DFT results

half-Heusler ScAuSn (space group F-43m) was studied in PET-MAD-S 1.6 (machine-learned potential), where its isotropic aggregate V_P equals 4.135 km s⁻¹, its shear sound speed (polycrystalline) equals 2.224 km s⁻¹ and its Debye temperature derived from elastic moduli equals 261.9 K.
Within PBE, cubic Cs₄S₄Sn (space group P-43m) is found to have a modulus of rigidity (Hill average) of 4.84 GPa, an E_Hill of 12.67 GPa, an elastic stiffness c11 of 19.24 GPa, an elastic stiffness c12 of 6.90 GPa and an elastic stiffness c44 of 4.11 GPa.